r2SCAN+rVV10 gives the etch step F2(g) → F (on a further Si and a further Si) + F (on the site's own Si), with the surface's Si-Si parted (the first reaction of F2 near the Si-Si dimer bond of (*Ge)2(*SiH)SiH; Ge in place of two of the site's Si neighbours) on Si(100) 2×1 with both atoms of every dimer bearing one H (1.18 nm² cell) (remark: this method missed its lab check on barriers; another bond may react more easily; no saddle was found) an E$_{a}$ from the initial state of the path of 0.00 eV.